Compound & System & Functional & ECN of Ta & Average bond length of Ta [Å] & ECN of O & Average bond length of O [Å] \\
\hline
Al,Ta co-doped antipolar orthorhombic Pbca Hf$_{0.5}$Zr$_{0.5}$O$_2$ with 6.25% Al and 6.25% Ta on the cation sites & clamped to the polar phase's (001) plane at -2% biaxial strain, in its own lowest orientation, one quasi-random Hf14Zr14Al2Ta2O64 cell & r²SCAN+rVV10 & 6.6 & 2.045 & 3.3 & 2.117 \\